DFT results

compound  system  functional  remark  TS bond length of the new Cl-Ga bond [Å]  TS bond length of the scissile Hf-Cl bond [Å]
bare amorphous InGaZnO4  reaction HfCl3* → HfCl2* + Cl* (further dissociation; following HfCl4 → HfCl3* + Cl*; the grafted Hf is bonded to three O of the surface), 1.16 nm² cell  r2SCAN+rVV10  one patch of a glass that a learned potential made; other bonds change too  2.62  3.31